compound & symmetry & system & method & remark & result \\
\hline
rhombohedral CaBi$_2$Te$_4$ & R-3m, no. 166 & - & r2SCAN+rVV10 & without LO-TO splitting & top optical phonon 199 cm-1 \\
cubic CuMn$_2$S$_4$ & Fd-3m, no. 227 & - & r2SCAN & - & depth of absorption at 30.4 nm by TDDFT 54.3 nm; depth of absorption at 58.4 nm by TDDFT 11.6 nm; reflectance at 30.4 nm by TDDFT 0.27 %; reflectance at 58.4 nm by TDDFT 16.3 % \\
orthorhombic Sc$_6$Fe$_2$Cd & Immm, no. 71 & - & r2SCAN, with a core hole & - & mean Sc 2p3/2 binding energy with a core hole 398.21 eV; range of the Sc 2p3/2 binding energies over the sites 0.22 eV \\
orthorhombic Tm$_3$AsS$_2$ & Immm, no. 71 & - & anisotropic Eliashberg theory in r2SCAN & - & superconducting temperature by anisotropic Eliashberg theory in r2SCAN, with any correction for spin-orbit coupling 0.5 K \\
rhombohedral RbCd$_4$As$_3$ & R-3m, no. 166 & - & r2SCAN+rVV10 & - & density 5.91 g/cm³; energy above competing phases 6 meV/atom; cohesive energy 2.25 eV/atom; states at Fermi level 0.01 per eV per atom \\
rhombohedral InSbTe$_3$ & R3m, no. 160 & carriers: holes & HSE06 & - & hole mass in HSE06 without spin-orbit coupling, in the lightest direction 0.38 mₑ; hole mass in HSE06 without spin-orbit coupling, in the heaviest direction 0.41 mₑ; assured density-of-states mass of the holes in HSE06 without spin-orbit coupling 1.27 mₑ; complexity factor of the holes in HSE06 without spin-orbit coupling 5.9; assured complexity factor of the holes in HSE06 without spin-orbit coupling 5.9; least vertical distance from the holes' band to the next, near its edge, in HSE06 without spin-orbit coupling 0.66 eV \\
orthorhombic CdZn$_2$O$_3$ & Imm2, no. 44 & - & r2SCAN & - & net moment 0.00 μB/atom \\
orthorhombic W$_3$CoB$_3$ & Cmcm, no. 63 & - & r2SCAN & - & coherence length without defects in r2SCAN 1782 nm; London penetration depth without defects in r2SCAN 74 nm; product of λ and the phonons' mean square energy in r2SCAN 478 meV²; logarithmic mean energy of the phonons that couple 26.5 meV \\
RbPbIO6 & P6322 & - & r2SCANh & - & calculated least direct gap 3.09 eV; calculated band gap with spin-orbit coupling 2.96 eV; density 5.35 g/cm³; energy above competing phases 35 meV/atom \\
tetragonal Mg$_2$Ni$_4$C & I4$_1$/amd, no. 141 & - & r2SCAN & - & volume 11.6 Å³/atom \\
orthorhombic BaLu$_2$O$_4$ & Pnma, no. 62 & (001) surface & r2SCAN & - & surface energy 1.00 J/m2 \\
orthorhombic Cd$_2$SiO$_4$ & Pnma, no. 62 & - & HSE06 & - & static permittivity 9.3 \\
monoclinic Bi$_3$FeO$_7$ & P2$_1$, no. 4 & - & r2SCAN+U & without scattering by spins & lattice thermal conductivity along a at 300 K by the Boltzmann equation in r2SCAN+U 1.93 W/(m K); lattice thermal conductivity along b at 300 K by the Boltzmann equation in r2SCAN+U 2.17 W/(m K); lattice thermal conductivity along c at 300 K by the Boltzmann equation in r2SCAN+U 1.60 W/(m K); lattice thermal conductivity in its best direction at 300 K by the Boltzmann equation in r2SCAN+U 2.17 W/(m K); mean lattice thermal conductivity with one isotope of each element at 300 K by the Boltzmann equation in r2SCAN+U 1.90 W/(m K) \\
trigonal HfZr$_2$N$_3$ & P-3m1, no. 164 & spin-orbit: if heavy & the Boltzmann equation for a metal (on r2SCAN's electron-phonon coupling, with PBEsol's spin-orbit correction) & - & phonon-limited resistivity at 300 K 17.49 μΩ cm; phonon-limited resistivity at 300 K along the best direction in r2SCAN, with any correction for spin-orbit coupling 17.09 μΩ cm; ratio of the highest to the lowest resistivity by direction in r2SCAN, with any correction for spin-orbit coupling 1.07; mean free path of electrons at 300 K in r2SCAN, with any correction for spin-orbit coupling 4.5 nm; Drude lifetime of the electrons at 300 K in r2SCAN, with any correction for spin-orbit coupling 4.3 fs; resistivity at 300 K of a square wire 8 nm wide in r2SCAN, with any correction for spin-orbit coupling 25.9 μΩ cm \\
orthorhombic ZrTe$_5$ & Cmcm, no. 63 & - & optB86b-vdW & - & energy of formation -0.49 eV/atom \\
Mg4TeSe2S & I-42m & - & r2SCAN & - & shear modulus 17 GPa; Young's modulus 46 GPa \\